Calculated properties

At the WC level, tetragonal ordered Zn<sub>0.5</sub>Mg<sub>0.5</sub> (space group P4/mmm, tetragonal) shows a lowest q = 0 optical phonon frequency ν<sub>opt</sub> (minus sign if imaginary) of 216.2 1/cm. At the MACE-MPA-0 (machine-learned potential) level, monoclinic IrRhPd<sub>2</sub> (space group C2/m, monoclinic) shows a formation energy per atom of 0.10 eV per atom. At the PBE+U level, NiFeAlO4 (space group Imma) shows a formation energy per atom of -2.16 eV per atom. At the PET-OMat-S (machine-learned potential) level, monoclinic HfZrCN (space group Pm, monoclinic) shows an isotropic shear modulus μ (Hill approximation) of 160.7 GPa, a Young's modulus E in the Hill approximation of 392.4 GPa, an isotropic Poisson ratio (VRH) of 0.221, a longitudinal acoustic velocity (polycrystalline average) of 6.723 km s⁻¹, a transverse elastic wave velocity in the polycrystal of 4.022 km s⁻¹ and a Debye temperature derived from elastic moduli of 573.1 K. According to HSE06@PBE, hexagonal LiS (space group P-62m, hexagonal) has a computed energy band gap of 1.08 eV. According to DFT (PBE), orthorhombic NbMo (space group Cmmm, orthorhombic) has an average volume per atom of 16.8 A^3/atom. At the RPBE level, rhombohedral BiRuTi<sub>2</sub>O<sub>6</sub> (space group R3, rhombohedral) (at p = 5 GPa) shows a computed energy band gap of 0.00 eV. According to DFT (PBEsol), tetragonal Na<sub>2</sub>LaNdO<sub>4</sub> (space group I-4m2, tetragonal) (remark: doubtful: the run may have ended in a false, metastable or unconverged electronic or spin state) has a maximum local spin moment of 2.819 μ_B.